Q: What does hybrid DFT (HSE06) give for Mn_Bi in BiSbTe3 (space group P2/m) (alloy with an ordered atomic arrangement) (remark: this charge state isn't settled)?
A: The shortest Mn–Te bond length, q = -1 is 2.91 Å and the magnitude of the Mn displacement from its lattice site for defect charge -1 is 0.14 Å.